Computed values

Compound	Theory	Computed band gap [eV]	experiment
defect chalcopyrite zinc selenogallate	HSE	2.39	band gap = 2.2 eV (defect chalcopyrite, 298 K, approximate)